When the band of the Si-O stretch of OH bonded to Si (one mode per cell) at the reacting site after the step O-HfCl(OH)2* + H2O → O-Hf(OH)3* + HCl (earlier: HfCl4 binds at O-H and loses Cl as HCl, then H2O replaces the grafted group's Cl with OH, releasing HCl (twice)) on SiO2(101) (α-cristobalite, 4.9 single silanols/nm²) (cell area 1.6 nm²) is calculated with rev-vdW-DF2 (remark: the product may have lower forms), the d_avg of the bonds involved in the stretching mode is 1.630 Å.